Within r²SCAN, a neutral O vacancy defect in La₃Ir₃O₁₁ (No. 201) is found to have a change in total supercell magnetisation on introducing a vacancy of 0.77 μB.

A neutral O vacancy defect in LiCa₃SbO₆ (No. 167) was studied in r²SCAN, where its change in total supercell magnetisation on introducing a vacancy equals 0.00 μB.

Within r2SCAN+U, a neutral Mo vacancy defect in tetragonal MoO₂ is found to have a change in total supercell magnetisation on introducing a vacancy of -6 μB.

Within r²SCAN, a neutral O vacancy defect in cubic HfO₂ is found to have a change in total supercell magnetisation on introducing a vacancy of 0.00 μB.

A neutral N vacancy defect in Mg₂HfTa₃N₆ (No. 193) was studied in r²SCAN, where its change in total supercell magnetisation on introducing a vacancy equals 0.00 μB.

A neutral Ga vacancy defect in BiGa₂Se₄ (No. 126) was studied in r²SCAN, where its change in total supercell magnetisation on introducing a vacancy equals 1 μB.

Within r2SCAN+U, a neutral Cr vacancy defect in Li₄Fe₃Cr₃Nb₂O₁₆ (No. 8) is found to have a change in total supercell magnetisation on introducing a vacancy of -6 μB.

Within GGA-PBEsol, a neutral Mg vacancy defect in Mg₃RhSn (No. 63) is found to have a change in total supercell magnetisation on introducing a vacancy of 0.00 μB.

Within r²SCAN, a neutral O vacancy defect in double perovskite Sr₂SmSbO₆ (remark: 4f moments left out) is found to have a change in total supercell magnetisation on introducing a vacancy of 0.00 μB.

A neutral O vacancy defect in X2-Y₂SiO₅ was studied in r²SCAN, where its change in total supercell magnetisation on introducing a vacancy equals 0.00 μB.

A neutral Bi vacancy defect in NaAgBi (No. 129) was studied in r2SCAN+rVV10, where its change in total supercell magnetisation on introducing a vacancy equals 0.00 μB.

A neutral Sn vacancy defect in Sr₃AgSn₃ (No. 12) was studied in r²SCAN, where its change in total supercell magnetisation on introducing a vacancy equals 0.00 μB.

A neutral Ca vacancy defect in Ca₂Ag₇ (No. 63) was studied in r²SCAN, where its change in total supercell magnetisation on introducing a vacancy equals 0.00 μB.

Within r²SCAN, a neutral Al vacancy in AlGeSe (R-3m) is found to have a change in total supercell magnetisation on introducing a vacancy of 0.00 μB.

Within r2SCAN+U, a neutral vanadium vacancy defect in ScVO₃ (No. 73) is found to have a change in total supercell magnetisation on introducing a vacancy of -5 μB.

A neutral N vacancy defect in Ca₅Al₂Si₂N₈ (No. 60) was studied in r²SCAN, where its change in total supercell magnetisation on introducing a vacancy equals 1 μB.